DFT results

formula	symmetry	case	functional	remark	result
gaseous GaMe2(NHMe)	-	name: dimethyl(methylamido)gallium	B2GP-PLYP-D3(BJ)//ωB97X-D3(BJ)	not checked against measurements	IE_ad 7.89 eV
Ce-substituted Pca2₁ ZrO2, 6.25% of cation sites	-	biaxially strained (-1%) (001) film, single Zr30Ce2O64 SQS, coherent polarization reversal by exchange of the polar and nonpolar spacer layers	HSE06 on r²SCAN+rVV10 geometries	-	calculated VBM–CBM gap (at the transition state) 4.19 eV
the gas-phase dissociative ionization e⁻ + AlCl3(AsH3) → AlCl3⁺ + AsH3 + 2 e⁻	-	-	CCSD(T)//ωB97X-D3(BJ)	not checked against measurements	thermochemical onset at 0 K 12.14 eV
bare (110) face of tungsten	-	full inhibitor layer of imidazole (bound by imidazole → C3H3N2* + ½ H2), 1.48 nm² slab cell, inhibitor loading 6.1 molecules/nm²	optB88-vdW//r²SCAN+rVV10	r2SCAN+rVV10 missed its lab check on layers' densities and losses	mean reaction energy per molecule -1.65 eV; reaction energy of putting back the most weakly held molecule -1.23 eV
gas-phase reaction AlF3(SMe2) → AlF3 + Me2S	-	-	ωB97M-V//PBE0-D3(BJ)	this method missed its lab check	bond dissociation enthalpy, ΔH_298 124.0 kJ mol⁻¹; ΔG (298 K, 1 bar) 80 kJ mol⁻¹; ΔG (500 K, 1 bar) 49 kJ mol⁻¹; ΔG (700 K, 1 bar) 19 kJ mol⁻¹
adsorbate-free Ru (0001) facet	-	Si atom (bonded to N and 3 C) of intact adsorbed trimethyl(pyrrolidino)silane, adsorption density 0.99 nm⁻²	RPBE ΔSCF on r²SCAN+rVV10 geometries	not checked against measurements; the hole is probably overscreened in this small cell	core-level Si 2p3/2 binding-energy shift (relative to Si bonded to N and 3 C in gaseous SiMe3(NC4H8), after adding the adsorbate-free surface's work function) 0.29 eV
bare WC(0001), ending in W	-	reaction MoCl5 → MoCl4* + Cl*, A = 0.88 nm² per cell	RPBE//r²SCAN+rVV10	not checked against measurements	annealed-surface reaction energy, separated reactants to adsorbed products -3.99 eV
diamond cubic Si	Fd-3m	B on Si's site next to a vacancy of Si, charge +1	r2SCAN meta-GGA	such values missed their lab check; one k-point can split like atoms by about 0.3 eV; the frozen core may make Si's shifts 10 to 20% too large	initial-state Si 2p BE shift vs. the perfect crystal (avg. of 3 atoms, 2.6 Å from defect center) 0.18 eV; initial-state Si 2p BE shift vs. the perfect crystal (avg. of 3 atoms, 3.1 Å from defect center) 0.74 eV; initial-state Si 2p BE shift vs. the perfect crystal (avg. of 6 atoms, 4.0 Å from defect center) 0.34 eV; initial-state Si 2p BE shift vs. the perfect crystal (avg. of 3 atoms, 4.6 Å from defect center) 0.19 eV
the gas-phase dissociative ionization e⁻ + Zr(MeCp)Me(OMe) → ZrMe(OMe) + MeCp⁺ + 2 e⁻	-	-	ωB97M-V//ωB97X-D3(BJ)	not checked against measurements; a ground state's spin is unsure	thermochemical onset at 0 K 12.69 eV
HfCp(NMe2)3 adsorbed on β-Si3N4(0001) with 6.0 OH and 6.0 NH per nm²	-	coverage 0.67 per nm², reacted: HfC11H24N3 (with H from the surface, on O)	HSE06-D3//r²SCAN+rVV10	not checked against measurements; the surface is metastable, as it has a lower form; other products may be lower	reactive chemisorption energy, gas-phase reference (negative = exothermic) -1.45 eV
decomposition of surface-bound RhCl2 to surface-bound RhCl and Cl on Rh(211) with 5.6 coadsorbed CO per nm²	-	in-plane cell area 1.07 nm²	optB88-vdW//rev-vdW-DF2	this method puts whole depositions too far uphill	surface reaction energy ΔE, each adsorbate in its own cell 0.10 eV
third transition state in the aqueous cleavage of the Ge-Cl bond of Ge(OH)3-Cl by water	-	3 further explicit waters, in pure water, associative path; at this point: Ge-Cl breaks	ωB97M-V/SMD//B3LYP-D4	-	bond order (Wiberg) of the Ge–Cl linkage to the departing fragment 0.27; central Ge atomic charge (IAO) 1.70 e; IAO atomic charge on the departing Cl atom -0.72 e